Computed values

BEEF-vdW gives Al7Co4NiPt2 (Pm, monoclinic) a formation energy from the elements of -0.69 eV atom⁻¹.
GAM predicts that the (110) surface of Fe4Pd5 (I4/mmm) (11.3 Å film) has an E_vac − EF of 4.30 eV.
DFT-PBEsol gives an Au4Pd3Y(100) slab (Immm, orthorhombic) (4.0 Å slab) an E_vac − EF of 4.55 eV.
DFT-r2SCAN gives the (11-20) surface of Cd3HgZnS5 (R3m) (4.1 Å film) a calculated bandgap of 2.29 eV.
PET-OMAD-S (machine-learned potential) gives Mo2Pt2Ta3Ti (I4mm, tetragonal) a formation energy from the elements of -0.47 eV atom⁻¹.
DFT-HSE06 gives a Cd substitutional on Tl (site 1 of 2) in I4STl6 (P4/mnc, tetragonal) (1 in every 24 substituted) a substitution energy of 1.15 eV.
optB88-vdW predicts that a (110)-oriented film of AgBiMg (t ≈ 12 Å, outermost Ag atoms replaced with Hg) has an E_vac − EF of 3.91 eV.
DFT-PBEsol predicts that NbO10VW2 (P4mm, tetragonal) (remark: doubtful: the moment doesn't fit the electron count, so bands are partly filled on this k-mesh) has a near-Fermi-level density of states (DOS, window half-width ≈ 0.4 eV) of 0.258 states/eV per atom, a spin polarization ratio near the Fermi energy of -3.91 % and a largest local spin magnetic moment μ_spin of 0.534 μB.
DFT-HSE06 gives the neutral Zr vacancy (site 2 of 2) in N6WZr3 (Cmc21, orthorhombic) (40-atom cell, μi = μi(pure element)) (remark: doubtful: it includes the strain energy of another functional's geometry) an energy of formation of 8.20 eV.
TM predicts that ZrVTe4 (P2/m) has a magnetic moment per atom of 0.23 μB/atom.
r2SCAN+SOC gives the (100) surface of BaS3 (Aea2) (6.8 Å film) an E_vac − E_CBM of 3.13 eV.
OFR2 predicts that a Rh3Sn(10-10) slab (P63/mmc, hexagonal) (9.6 Å slab) (remark: doubtful: it includes the strain energy of another functional's geometry) has a surface energy γ of 1.49 J/m².
DFT-PBEsol gives a S substitutional on C in CGe2La2Ru2 (C2/m, monoclinic) (1 in every 4 substituted) a substitution energy of -1.66 eV.
DFT-PBEsol gives a Bi substitutional on vanadium in tetragonal spinel O4V2Zn (1 in every 8 substituted) a c-axis length of 8.487 Å, a mean dopant-site bond length (CN = 6) of 2.288 Å and a per-atom volume change ΔV/V0 of 4.522 %.
HISS predicts that the (001) surface of Ta5Sb4 (I4/m) (7.0 Å film) (remark: doubtful: it includes the strain energy of another functional's geometry) has a surface energy γ of 1.97 J/m².
DFT-PBEsol gives Cu2NiSn4 (R-3m, rhombohedral) a near-Fermi-level density of states (DOS, window half-width ≈ 0.4 eV) of 0.403 states/eV per atom.
rMS-RPBEl gives B5CSi4Ti10 (Pm, monoclinic) (remark: doubtful: it includes the strain energy of another functional's geometry) an enthalpy of mixing ΔH_mix from the R-3m end members Ti5C3Si2 and Ti5B3Si2 of -1.096 meV per atom.
DFT-HSE06 gives a Fe3Ir(0001) slab (R-3m, rhombohedral) (4.3 Å slab) a calculated bandgap of 0.00 eV.
N12 predicts that S5Sb8SeTe6 (Cm, monoclinic) (remark: doubtful: it includes the strain energy of another functional's geometry) has an enthalpy of mixing ΔH_mix from the R3m end members Sb4Se3Te3 and Sb4S3Te3 of -3.901 meV per atom.
DFT-r2SCAN gives the neutral Cr vacancy in CrHf2N4Ti (I-4m2, tetragonal) (32-atom cell, μi = μi(pure element)) (remark: doubtful) an energy of formation of -0.42 eV.
HSE12s predicts that Cu2Li14O9 (P-3, trigonal) has a largest local spin magnetic moment μ_spin of 0.828 μB.
DFT-PBEsol gives Pb substituting for Ga (next to 3 As and 1 P) in InGa3PAs3 (P1) (1 in 12) (remark: doubtful) a substitution energy of 1.49 eV.
DFT-PBEsol predicts that AlNiP (F-43m, cubic) has a volume of 13.3 A^3/atom.
LAK gives a Cr substitutional on W in Al5W (P6322, hexagonal) (1 in every 6 substituted) a near-Fermi-level density of states (DOS, window half-width ≈ 0.4 eV) of 0.189 states/eV per atom.
B1WC gives chromium pentafluoride (Pbcm, orthorhombic) (remark: doubtful) a calculated widest gap in the density of states around EF of 2.311 eV.
DFT-PBEsol gives a Co2Ge2ScZn(11-20) slab (P-3m1, trigonal) (5.9 Å slab) an E_vac − EF of 4.53 eV.
PET-MAD-S 1.6 (machine-learned potential) gives neutral interstitial H in Ag8Ga (I4/mmm, tetragonal) (supercell size: 27 atoms, chemical potential limit: Ga-rich) an energy of formation of 0.61 eV.
MACE-MPA-0 (machine-learned potential) predicts that Cd2Cl8K2Pd (C2/m, monoclinic) has a volume of 28.5 A^3/atom.
DFT-r2SCAN predicts that the (001) surface of Zr5C4N (Immm) (16.4 Å film) has a near-Fermi-level density of states (DOS, window half-width ≈ 0.2 eV) of 0.260 states/eV per atom.
DFT-r2SCAN gives a (010) film of MnB4 (about 11 Å thick, with Al for the outermost B) (remark: doubtful) an E_vac − EF of 3.99 eV.
DFT-HSE06 predicts that a Zn substitutional on Au in Au2In3Sb (P-4m2, tetragonal) (1 in every 8 substituted) has a near-Fermi-level density of states (DOS, window half-width ≈ 0.4 eV) of 0.320 states/eV per atom.
r2SCAN+D3(BJ)-ATM predicts that S substituting for Br in Fr2LaAgBr6 (Fm-3m) (1 in 18) has a net spin magnetic moment per cell of 1 μB and a largest local spin magnetic moment μ_spin of 0.309 μB.